Relaxed structures from a DFT study of the aqueous equilibrium [Ni(C2H3N3)2(H2O)4]²⁺ ⇌ [Ni(C2H2N3)(C2H3N3)(H2O)4]⁺ + H⁺; ligand, in any protonation state: 1,2,4-triazole

They can include metastable forms and fragments. Learned potentials proposed many of the starting structures.

A dissolved species (4 C, 13 H, 6 N, 1 Ni and 4 O atoms, charge +1, triplet), relaxed in B3LYP-D4 in a continuum of water:
28
pbc="F F F"
Ni -0.69 -0.659 -0.076
C 3.379 -1.135 0.299
N 3.375 0.206 0.53
C 2.082 0.601 0.454
N 1.34 -0.451 0.19
N 2.152 -1.549 0.091
H 4.276 -1.751 0.294
H 1.73 1.621 0.591
C -1.257 3.321 -0.662
N -1.44 3.444 0.673
C -1.318 2.173 1.098
N -1.079 1.327 0.095
N -1.037 2.067 -1.049
H -1.285 4.156 -1.363
H -1.4 1.85 2.136
O -2.759 -1.099 -0.286
O -0.941 -1.027 2.005
O -0.283 -2.731 -0.37
O -0.57 -0.283 -2.175
H 4.183 0.798 0.721
H -2.945 -1.905 -0.794
H -3.247 -0.394 -0.743
H -0.293 -1.652 2.369
H -1.807 -1.422 2.197
H 0.7 -2.751 -0.315
H -0.501 -3.038 -1.265
H -0.688 0.709 -2.12
H 0.323 -0.425 -2.525

A dissolved species (4 C, 13 H, 6 N, 1 Ni and 4 O atoms, charge +1, triplet), relaxed in B3LYP-D4 in a continuum of water:
28
pbc="F F F"
Ni 0.435 0.805 -0.318
C 1.69 -1.744 2.661
N 0.51 -2.382 2.436
C -0.116 -1.688 1.456
N 0.649 -0.678 1.105
N 1.79 -0.709 1.862
H 2.425 -2.062 3.398
H -1.089 -1.936 1.039
C -2.59 -1.12 -2.27
N -3.495 -0.545 -1.473
C -2.751 0.24 -0.657
N -1.453 0.167 -0.922
N -1.364 -0.7 -1.948
H -2.788 -1.83 -3.072
H -3.152 0.87 0.136
O 0.267 2.52 -1.6
O 1.173 -0.292 -1.863
O 2.367 1.49 0.331
O -0.432 2.078 1.191
H -0.499 2.997 0.887
H 0.089 2.258 -2.518
H 3.031 1.37 -0.367
H 1.738 -0.995 -1.513
H 0.097 2.122 2.004
H 0.163 -3.217 2.908
H 1.09 3.033 -1.644
H -0.361 -0.858 -2.256
H 2.577 0.805 1.008

A dissolved species (4 C, 13 H, 6 N, 1 Ni and 4 O atoms, charge +1, triplet), relaxed in B3LYP-D4 in a continuum of water:
28
pbc="F F F"
Ni -0.385 0.812 0.358
C 1.87 -2.078 2.226
N 1.793 -2.718 1.027
C 1.056 -1.922 0.218
N 0.702 -0.852 0.896
N 1.213 -0.945 2.163
H 2.402 -2.467 3.092
H 0.804 -2.143 -0.816
C 0.002 0.034 -3.613
N -1.142 -0.683 -3.535
C -1.489 -0.533 -2.244
N -0.62 0.225 -1.573
N 0.35 0.595 -2.457
H 0.591 0.151 -4.523
H -2.371 -0.973 -1.778
O -1.539 2.572 0.055
O 0.015 1.521 2.328
O -2.191 -0.111 0.997
O 1.348 1.844 -0.345
H -0.782 1.626 2.871
H -1.055 3.389 0.259
H 2.171 1.492 0.028
H -2.087 -0.686 1.772
H 1.308 1.509 -1.287
H -1.805 2.663 -0.875
H 2.208 -3.618 0.784
H -2.869 0.536 1.251
H 0.504 0.761 2.72

A dissolved species (4 C, 13 H, 6 N, 1 Ni and 4 O atoms, charge +1, triplet), relaxed in B3LYP-D4 in a continuum of water:
28
pbc="F F F"
Ni 0.074 0.1 -0.128
C -1.634 -3.371 1.247
N -1.764 -2.695 2.42
C -1.246 -1.463 2.208
N -0.822 -1.396 0.965
N -1.064 -2.598 0.354
H -1.96 -4.398 1.094
H -1.194 -0.671 2.951
C 1.786 3.544 -1.436
N 1.934 2.952 -2.644
C 1.406 1.733 -2.434
N 0.962 1.584 -1.183
N 1.207 2.757 -0.532
H 2.103 4.563 -1.211
H 1.334 0.944 -3.182
O 0.071 1.484 1.496
O 1.987 -0.616 0.502
O 0.074 -1.281 -1.752
O -1.859 0.786 -0.722
H -2.169 -3.045 3.289
H -0.823 1.779 1.727
H 0.49 2.245 1.001
H 2.685 0.046 0.368
H 2.021 -0.83 1.449
H -0.304 -2.083 -1.322
H 0.967 -1.532 -2.037
H -2.458 0.075 -1.005
H -1.802 1.386 -1.483

A dissolved species (4 C, 9 H, 6 N, 1 Ni and 2 O atoms, charge +1, singlet), relaxed in B3LYP-D4 in a continuum of water:
22
pbc="F F F"
Ni -0.148 0 -0.064
C -0.584 -0.732 -2.874
N -0.692 -1.056 -1.549
C -1.224 -2.28 -1.538
N -1.418 -2.653 -2.802
N -1.022 -1.69 -3.663
H -0.183 0.212 -3.234
H -1.463 -2.885 -0.665
C 1.924 2.126 2.571
N 0.724 2.21 3.208
C -0.164 1.528 2.454
N 0.474 1.05 1.404
N 1.788 1.424 1.473
H 2.844 2.579 2.934
H -1.219 1.399 2.679
O 1.626 0.177 -0.843
O -1.798 -0.072 0.717
H -1.806 -3.535 -3.139
H 0.529 2.694 4.085
H 2.191 0.605 -0.154
H 2.056 -0.659 -1.091
H -2.437 -0.44 0.091

A dissolved species (4 C, 9 H, 6 N, 1 Ni and 2 O atoms, charge +1, singlet), relaxed in B3LYP-D4 in a continuum of water:
22
pbc="F F F"
Ni 0.07 0.934 -0.502
C -1.395 0.947 3.118
N -1.13 -0.381 3.148
C -0.596 -0.609 1.942
N -0.539 0.516 1.214
N -1.055 1.522 1.971
H -1.843 1.503 3.941
H -0.249 -1.575 1.584
C 1.658 -1.476 -0.698
N 0.485 -0.864 -0.873
C -0.35 -1.824 -1.377
N 0.256 -2.984 -1.516
N 1.512 -2.742 -1.084
H 2.575 -1.04 -0.308
H -1.393 -1.646 -1.63
O 0.733 1.448 -2.241
O -0.305 2.771 -0.114
H 2.219 -3.479 -1.078
H 0.375 2.277 -2.606
H 0.648 0.782 -2.945
H -0.922 3.202 -0.731
H -0.755 2.719 0.785

A dissolved species (4 C, 9 H, 6 N, 1 Ni and 2 O atoms, charge +1, singlet), relaxed in B3LYP-D4 in a continuum of water:
22
pbc="F F F"
Ni 0.032 -0.066 0.111
C -1.076 3.305 1.888
N -0.602 2.684 3.003
C -0.162 1.469 2.611
N -0.363 1.362 1.313
N -0.939 2.515 0.852
H -1.5 4.307 1.879
H 0.283 0.718 3.257
C 0.741 -2.169 -3.153
N 0.731 -3.225 -2.294
C 0.513 -2.716 -1.064
N 0.402 -1.406 -1.177
N 0.541 -1.054 -2.493
H 0.894 -2.258 -4.227
H 0.442 -3.298 -0.148
O -1.005 0.864 -1.232
O 0.949 -0.912 1.448
H -0.582 3.059 3.952
H 0.857 -4.211 -2.529
H -1.106 1.805 -0.966
H -0.587 0.817 -2.113
H 1.536 -1.588 1.082

A dissolved species (4 C, 9 H, 6 N, 1 Ni and 2 O atoms, charge +1, singlet), relaxed in B3LYP-D4 in a continuum of water:
22
pbc="F F F"
Ni -0.766 0.955 0.065
C -0.337 -1.972 0.04
N -0.684 -0.841 0.727
C -0.948 -1.264 1.966
N -0.763 -2.583 1.998
N -0.378 -3.052 0.791
H -0.058 -1.979 -1.012
H -1.258 -0.657 2.814
C 2.101 0.425 -0.143
N 0.922 0.765 -0.749
C 1.224 0.898 -2.042
N 2.525 0.647 -2.183
N 3.098 0.348 -0.998
H 2.199 0.238 0.924
H 0.547 1.161 -2.852
O -2.481 1.201 0.935
O -0.97 2.675 -0.527
H -0.877 -3.209 2.796
H 3.072 0.66 -3.045
H -3.149 0.514 0.762
H -2.87 2.042 0.634
H -0.15 3.029 -0.899

A dissolved species with 12 outer waters (4 C, 37 H, 6 N, 1 Ni and 16 O atoms, charge +1, triplet), relaxed in B3LYP-D4 in a continuum of water:
64
pbc="F F F"
Ni -0.817 -0.873 0.205
C 3.369 -0.713 0.061
N 3.177 -0.16 1.284
C 1.839 -0.11 1.459
N 1.241 -0.612 0.398
N 2.208 -0.999 -0.49
H 4.345 -0.882 -0.39
H 1.353 0.283 2.346
C -1.392 3.179 0.438
N -1.155 3.04 1.758
C -1.046 1.703 1.9
N -1.197 1.062 0.747
N -1.425 2.014 -0.21
H -1.536 4.137 -0.064
H -0.843 1.195 2.841
O -2.92 -1.303 0.073
O -0.822 -1.519 2.213
O -0.392 -2.855 -0.512
O -0.994 -0.247 -1.826
H 3.873 0.243 1.953
H -3.071 -2.093 -0.495
H -3.379 -0.544 -0.372
H -0.36 -2.387 2.279
H -1.741 -1.664 2.54
H 0.283 -2.829 -1.209
H -1.197 -3.257 -0.927
H -1.263 0.688 -1.721
H -0.113 -0.22 -2.295
O 4.532 1.261 3.213
H 5.469 1.496 3.134
H 4.033 2.093 2.998
O 1.383 -0.297 -3.026
H 1.799 -0.729 -2.238
H 1.156 -1.017 -3.663
O 3.173 2.923 -0.331
H 3.793 2.19 -0.457
H 2.395 2.697 -0.9
O -3.95 0.911 -1.12
H -3.18 1.482 -0.905
H -4.702 1.317 -0.663
O 3.122 3.432 2.395
H 3.027 3.27 1.428
H 2.244 3.748 2.713
O 0.675 4.466 3.265
H 0.492 4.308 4.203
H -0.065 4.012 2.776
O -2.774 -3.494 -1.584
H -2.694 -3.062 -2.47
H -3.234 -4.337 -1.712
O 1.046 2.385 -1.966
H 0.233 2.267 -1.438
H 1.173 1.532 -2.426
O -3.512 -1.802 2.696
H -3.509 -1.582 1.735
H -3.907 -1.033 3.134
O -2.158 -1.892 -3.676
H -1.871 -1.196 -3.034
H -2.822 -1.472 -4.244
O 0.487 -3.919 1.897
H 1.448 -3.828 1.982
H 0.292 -3.709 0.957
O 0.426 -2.312 -4.637
H -0.53 -2.202 -4.422
H 0.489 -2.183 -5.596
